Computed values

[r2SCAN+rVV10] bare Re(0001) surface, reaction TiCl4 → TiCl3* + Cl* (dissociative adsorption), 1.05 nm² simulation cell (remark: other bonds change too; the saddle covers only a later part of the step): q_B(reacting Re, TS) = -0.24 e, q_B(reacting Ti, TS) = 1.48 e, q_B(reacting Cl, TS) = -0.56 e